Computed values

Within TPSS, WC [P63mc] (+2% biaxial strain in the (0001) plane) is found to have an electronic density of states near the Fermi level (within about 0.2 eV) of 0.461 states/eV per atom.